Calculated properties

formula & case & experiment & theory & remark & result \\
\hline
Fm-3m PbS(100) on an I-42d CdSnP2(100) substrate & - & - & r²SCAN+rVV10 & - & work of separation per unit area 0.32 J/m2; minimum interfacial distance 2.93 angstrom; dipole-induced potential shift at the interface 0.13 eV \\
C49-TiSi2(131)/Si(111):In_Si, interface site & 1.3×10¹⁴ cm⁻² & - & r²SCAN & a nearly equal site gives another shift; an idealized interface; this method failed its lab check & ΔE(X_Si, bulk C49-TiSi2), referenced to the main interface site 1.01 eV \\
monolayer TeO2 stacked on monolayer SnS2 & - & - & r²SCAN+rVV10 with HSE06 band edges & - & conduction band step from SnS2 to TeO2 1.968 eV \\
HfC on 3C-SiC(110) & - & - & r²SCAN & - & interface energy 3.12 J/m2 \\
Pm-3m CoGa(110) on a P2_1/m Y2S3(10-1) substrate & - & - & r²SCAN+rVV10 & - & minimum interfacial distance 2.22 angstrom; dipole-induced potential shift at the interface 0.60 eV \\
Pt(111) on Mo2N(100) (anti-anatase structure) & - & - & r²SCAN+rVV10 & - & interfacial distance 2.25 angstrom \\
CoAl/c-BN(001) & - & - & r²SCAN & - & interface energy 3.84 J/m2 \\
PbSnO3/SrZr0.75Hf0.25O3 on SrHf0.75Ti0.25O3(001) & - & - & a dielectric-dependent hybrid+SOC & - & valence band step from SrZr0.75Hf0.25O3 to PbSnO3 1.072 eV; computed band gap of PbSnO3 3.019 eV; computed band gap of SrZr0.75Hf0.25O3 6.002 eV \\
P4/mmm NbIr(110) on a Fm-3m GeTe(110) substrate & - & - & r²SCAN+rVV10 & - & minimum interfacial distance 2.51 angstrom; dipole-induced potential shift at the interface 0.13 eV \\
junction between Mg0.75Hg0.25Te and Mg0.875Cd0.125Te (substrate: CdS0.0625Te0.9375(001)) & - & - & HSE06+SOC & - & conduction band step from Mg0.75Hg0.25Te to Mg0.875Cd0.125Te 0.599 eV; valence band step from Mg0.875Cd0.125Te to Mg0.75Hg0.25Te 0.242 eV; computed band gap of Mg0.75Hg0.25Te 1.834 eV; computed band gap of Mg0.875Cd0.125Te 2.675 eV \\
Cmc21 SrBi2Ta2O9(100) on P4/nmm WO3(001) & - & - & r²SCAN+rVV10 & - & work of separation per unit area 1.15 J/m2; minimum interfacial distance 2.14 angstrom; dipole-induced potential shift at the interface 0.25 eV \\
a-Y0.8B0.2O1.5/GaN & - & - & r²SCAN & a learned potential made the glass & density ρ of the insulating film 4.644 g cm⁻³; gate dielectric optical permittivity ε_opt 3.520 \\
R-3m Ba2NF(0001)/R-3c Al2O3(0001) interface & - & - & r²SCAN+rVV10 with HSE06 band edges & - & valence band step from Al2O3 to Ba2NF 3.82 eV; conduction band step from Al2O3 to Ba2NF -2.54 eV \\
Ir(111) coating on HfO2(111) (baddeleyite type) & - & - & r²SCAN+rVV10 with HSE06 band edges & - & barrier height Φ_Bn 2.39 eV \\
AuPb2/ZnO(0001) & - & - & r²SCAN with HSE06 band edges & this method failed its lab check & barrier height Φ_Bn -0.36 eV; barrier height Φ_Bp 2.86 eV \\
monolayer GaTe on Pb(111) & - & - & r²SCAN+rVV10 & - & unrelaxed work of separation W_sep 0.329 J/m2; interlayer distance 3.512 angstrom; WF of the contact 3.849 eV; shift of the vacuum level caused by the 2D overlayer 0.095 eV \\
crystalline AuNi on top of a-HfO2, with 7 O/nm² at the interface & - & - & r²SCAN with HSE06 band edges & a learned potential made the glass; doubtful & barrier height Φ_Bp 1.616 eV \\
monolayer SiH stacked on monolayer WSi2N4 & - & - & r²SCAN+rVV10 & - & binding energy between the layers 11.13 meV/Å^2; interlayer distance 2.637 angstrom; interface dipole (ID) 0.051 eV \\
Er3Si5/Si(001), with interfacial Bi & - & - & r²SCAN & - & interface energy 1.02 J/m2 \\
I4/mmm Mn3Ga(001) on a Pm-3m KNiF3(100) substrate & - & - & r²SCAN+rVV10 & this method failed a lab check: work of separation & work of separation per unit area 1.86 J/m2 \\
Cu(111) coating on ZrO2(110) (polar orthorhombic hafnia type) & - & Cu on ZrO2: Schottky barrier for electrons = 3.25 eV (ALD film on (100) Si, internal photoemission) & r²SCAN+rVV10 with HSE06 band edges & - & barrier height Φ_Bn 2.25 eV \\
Zr5Si3/Si(111), with interfacial S & - & - & r²SCAN with HSE06 band edges & this method failed its lab check & barrier height Φ_Bn 0.50 eV; barrier height Φ_Bp 0.62 eV \\
F-43m ZnTe(110)/P-4m2 InGaAs2(100) [zincblende (110)] interface & - & - & HSE06 & not checked against measurements & valence band step from InGaAs2 to ZnTe -0.18 eV; conduction band step from InGaAs2 to ZnTe 1.27 eV \\
monolayer MoSe2 on TiS2 & - & - & r²SCAN+rVV10 & - & unrelaxed work of separation W_sep 0.299 J/m2; interlayer distance 3.316 angstrom; WF of the contact 5.943 eV; shift of the vacuum level caused by the 2D overlayer -0.400 eV \\
F-43m CdS(110) on an Ia-3 Lu2O3(110) substrate & - & - & r²SCAN+rVV10 & - & work of separation per unit area 0.78 J/m2; minimum interfacial distance 2.22 angstrom; dipole-induced potential shift at the interface 1.65 eV \\
Fm-3m KF(100) on a Fd-3m ZnGa2O4(100) substrate & - & - & r²SCAN+rVV10 & - & minimum interfacial distance 1.89 angstrom \\
Mg2Cu/GaN(10-10) & - & - & r²SCAN with HSE06 band edges & this method failed its lab check & barrier height Φ_Bn 1.35 eV; barrier height Φ_Bp 1.80 eV \\
I4/mmm Bi2O2Se(103) on F-43m ZnS(110) & - & - & r²SCAN+rVV10 & - & work of separation per unit area 0.61 J/m2; minimum interfacial distance 1.97 angstrom; dipole-induced potential shift at the interface -0.70 eV \\
Pnma YAlO3(001) on Fm-3m NiSi2(110) & - & - & r²SCAN+rVV10 & an idealized interface; this method failed its lab check & reciprocal of the frozen-ion interface capacitance per unit area 0.5 m²/F; EOT adder in the frozen-ion approximation 0.2 angstrom \\
monolayer WSe2 on a ZrC(100) electrode & - & - & r²SCAN+rVV10 with HSE06 band edges & this method failed a lab check: a barrier's change between two contacts, against spectra & barrier height Φ_Bn 0.568 eV; barrier height Φ_Bp 1.181 eV \\
Pm-3m ScAl3(111) on a Fd-3m LiGa(111) substrate & - & - & r²SCAN+rVV10 & - & work of separation per unit area 1.17 J/m2; minimum interfacial distance 2.49 angstrom; contact potential across the interface 1.25 eV \\
P-3m1 Ta2C(0001) on an I4/mmm TaNi2(001) substrate & - & - & r²SCAN+rVV10 & - & work of separation per unit area 5.38 J/m2; minimum interfacial distance 2.35 angstrom; contact potential across the interface -0.18 eV \\